formula; system; method; remark; result
surface reaction Si2H6(ads) + Br(ads) → SiH3SiH2(ads) + HBr(ads) on Si-terminated HfSi(210) (lattice parameters b < c < a); -; RPBE//rev-vdW-DF2; "not checked against measurements; an adsorbate has partly split"; reaction energy (each species adsorbed separately) 1.24 eV
Ge(111) with one F on each top Ge atom; "etch step (*Ge)2GeF2 + Cl(g) → (*Ge)GeClF2 + *Ge• (Cl• breaking the Ge-Ge back bond; once the site has reacted with 1 F2), cell area 1.25 nm²"; RPBE//r2SCAN+rVV10; "not checked against measurements; an adsorbed atom starts beneath the surface; the path was followed in a higher electronic state; without the halogen atom's spin-orbit coupling"; reaction energy (from the separated reactants to the product) -1.76 eV
amorphous SiO2 with a surface OH concentration of 4.1 per nm²; "reaction O-H* + O-TiI3* → (O)2TiI2* + HI (later ligand exchange; following O-H* + TiI4 → O-TiI3* + HI; the grafted Ti is bonded to one O and one OH of the surface), surface supercell of 1.45 nm²"; ωB97M-V//r2SCAN+rVV10; "not checked against measurements; one patch of a glass that a learned potential made"; "reaction energy (to the separated products) 0.36 eV; reaction energy (to the adsorbed products, before desorption) 0.14 eV; desorption energy of the gaseous product 0.22 eV"
Cu(CH3N(CH3)CH2C(CH3)O)* → Cu* + CH3N(CH3)CH2C(CH3)O* on the Al/Cu-terminated θ-CuAl2(101) surface; -; r2SCAN+rVV10//rev-vdW-DF2; this method puts whole depositions too far uphill; reaction energy (each species adsorbed separately) -0.38 eV
reaction Ru(hfac)2(CO)2* + O* → Ru(hfac)2(CO)* + CO2* on Ru(0001); hfac: hexafluoroacetylacetonate; r2SCAN+rVV10//rev-vdW-DF2; this method puts whole depositions too far uphill; reaction energy (each species adsorbed separately) -0.32 eV
otherwise adsorbate-free AlN(10-10); "reaction SiH3* → SiH2* + H* (decomposition of an adsorbed fragment; the group's H moves to a surface Al atom that is three or more bonds from its site, and its Si atom bonds to a surface N atom that is two bonds from its site) at two bonded surface atoms (Al-H and N-SiH3), simulation cell of area 1.23 nm²"; rev-vdW-DF2//r2SCAN+rVV10; not checked against measurements; reaction energy 0.93 eV
the reaction Ni(CH2CHCH)* → Ni* + CH2CHCH* on Al/Ni-terminated NiAl(110) precovered with 6.4 Al(CH3) per nm²; 0.94 nm² cell; optB88-vdW//rev-vdW-DF2; "this method puts whole depositions too far uphill; the layer rearranges into a higher form than its reference, and a lower one may exist; an adsorbed state may be short-lived"; reaction energy (each species adsorbed separately) 0.00 eV
fluorinated wurtzite ZnO (10-10) surface with an F coverage of 11.9 nm⁻²; ligand transfer F* + SiHCl3 → Cl* + SiHFCl2, which hands Cl to a top Zn atom (originally bonded to 4 F and 1 O), cell area 1.34 nm²; r2SCAN+rVV10; "not checked against measurements; the ligand ends on another atom; the surface is metastable, as it has a lower form"; reaction energy (from the most strongly bound state found to the separated products) 0.58 eV
reaction ZrCpCl3* + H* → ZrCl3* + CpH* on Si-terminated ZrSi2(021) (axes c < a < b); -; rev-vdW-DF2; this method puts whole depositions too far uphill; reaction energy (each species adsorbed separately) 0.08 eV
reaction Hf(MeCp)2(NH2)* → Hf(MeCp)2* + NH2* on Hf/N-terminated HfN(100); -; optB88-vdW//rev-vdW-DF2; this method puts whole depositions too far uphill; reaction energy (each species adsorbed separately) 0.45 eV
InGaZnO4 (amorphous); reaction Ga-O + HCl → Ga-Cl + H-O of one molecule with one Ga-O bond, at one typical 1.84 Å bond of the attacked GaO4 unit, leaving O shared by 2 Ga and 1 Zn, its other bonds at 115° and 122° to this one; PBE0-D3(BJ) on r2SCAN+rVV10 geometries; "the same calculation in r2SCAN+rVV10 missed its lab check on reaction energies; a learned potential made the glass; other bonds change too; the search is unsure in glasses with a metal; the molecule falls apart with no barrier; the attacked bond doesn't fully break; includes a lasting rearrangement of the glass"; reaction energy (from the free gas and the empty glass, negative if favourable) 0.92 eV
β-Si3N4(0001) passivated by 6.0 NH2 and 6.0 NH per nm²; "etch step (*N)SiF3 + HF(g) + H2O(g) → *NH + H2O(g) + SiF4(g) (HF breaking the last Si-N back bond, with H2O as the proton's relay; once the site has reacted with 2 HF; the site also has a dative bond), cell area 1.50 nm²"; RPBE//r2SCAN+rVV10; "not checked against measurements; the reference surface relaxed to a lower form"; "reaction energy (from the separated reactants to the separated products) -1.05 eV; reaction energy (from the separated reactants to the adsorbed products, before desorption) -1.15 eV; desorption energy of both gaseous products 0.10 eV"